Calculated properties

* low-cristobalite SiO₂(101) (single-silanol coverage: 4.9 nm⁻²), band of the Si-I stretch of I bonded to Si (mixed with the skeletal bend at SiH2 bonded to I and O; one mode per cell) at the reacting site before the step O-SiH2I* + H2O → O-SiH2(OH)* + HI (earlier: SiH2I2 binds at O-H and loses I as HI), in-plane cell area of 1.6 nm²: rev-vdW-DF2 mean length of the stretching bonds 2.487 Å
* (0001) face of beta-Si₃N₄ carrying 6.0 NH₂ sites and 6.0 NH sites per nm², band of the N-H stretch of hydrogen-bonded NH2 bonded to two Si (the higher in wavenumber of 2 such; one mode per cell) at the reacting site before the step N-MoCl4* + NH3 → N-MoCl3(NH2)* + HCl (earlier: MoCl5 binds at N-H and loses Cl as HCl; one surface proton had also moved), in-plane cell area of 1.5 nm²: r2SCAN+rVV10 mean length of the stretching bonds 1.034 Å, Cartesian force constant between the bond's two atoms (along the bond) 32.9 eV/Å², hydrogen-bond length from H to N 1.91 Å